With rev-vdW-DF2, we obtain for CaGa2Sb (#123) a DOS within ~0.2 eV of EF of 0.414 states/eV per atom.
Calculations on Ga2Al2N3As (#8) with PET-OMAD-S (machine-learned potential) yield a heat of formation of -0.58 eV/atom.
With r²SCAN, we obtain for Zn2TaN3 (C2/m) an electron effective mass of 0.65 m₀.
With HSE06+D3(BJ), we obtain for 2Ha-tantalum diselenide (-3% uniaxial strain along [11-20]) a DOS within ~0.2 eV of EF of 0.626 states/eV per atom.
With GGA-PBEsol, we obtain for CaTl2Bi2 (#63) (remark: without LO-TO splitting) a highest optical phonon frequency at Γ of 155 cm^-1.
With PBEsol+D3(BJ), we obtain for Si2CGe (#8) a DOS within ~0.4 eV of EF of 0.128 states/eV per atom.
With SevenNet-0 (machine-learned potential), we obtain for Cr2Ru3Ga (P4/mmm) (remark: without LO-TO splitting) a highest optical phonon frequency at Γ of 289 cm^-1.
With PBEsol+DMFT, we obtain for Sr2Rh2Fe (#71) (remark: not the ground state) a maximum PM-phase persistent d-shell moment of 2.656 μB and a maximum equal-time d-shell moment of 2.820 μB.
With rMS-RPBEl, we obtain for CdIn2SiO6 (R3) (+1.5% uniaxial strain along [0001]) an electron effective mass of 0.20 m₀.
Calculations on ScKSnS4 (Imma) with HISS yield a computed minimum direct band gap of 1.703 eV.
Calculations on BaYMn4P4 (#123) with rMS-RPBEl (remark: doubtful) yield a heat of formation of -0.84 eV/atom.
With SevenNet-l3i5 (machine-learned potential), we obtain for HgMnSSe (#8) a frequency of the lowest Γ-point optical mode (negative values denote imaginary frequencies) of 17.63 cm^-1.
Calculations on NiCuAl2 (#123) (+1% biaxial strain in the (001) plane) with GGA-PBEsol (remark: doubtful) yield a direction-averaged in-plane stress σip (positive for tension) of 1.313 GPa.
Calculations on ordered HgSe0.75Te0.25 (#160) (-2% biaxial strain in the (0001) plane) with OFR2 yield a V/N of 29.8 Å^3/atom.
Calculations on ScInS2 (#160) with HSE yield a computed minimum direct band gap of 2.216 eV.
Calculations on Y3PdAg2 (#123) with r²SCAN yield a V/N of 23.0 Å^3/atom.